DFT results

Ga3CuPr (No. 107) | DFT-r2SCAN | absorption of a small sphere in water (400 to 700 nm): 12 μm²/μm³ | absorption of a small sphere in water (700 to 1350 nm): 4.5 μm²/μm³